## zinc-blende CdTe (F-43m, #216), +1.6% strain along the [110] axis, no transverse cell relaxation
MACE-MPA-0 (machine-learned potential) results
lowest optical phonon at the zone centre (negative if imaginary): 119.6 cm⁻¹

## cubic Ti2MoGa (Fm-3m, #225)
r²SCAN results
elastic constant C44: 81.40 GPa
Poisson's ratio (Hill average): 0.330
longitudinal speed of sound in a polycrystal: 5.933 km/s
transverse speed of sound in a polycrystal: 2.989 km/s
elastic Debye temperature: 399.1 K

## tetragonal In3Al2Sb5 (I-4m2, #119)
rev-vdW-DF2 results
formation energy: -0.09 eV/atom

## hexagonal ScInSe2 (P6_3/mmc, #194), -2% biaxial strain parallel to (0001)
evGW@r²SCAN results
calculated band gap: 0.54 eV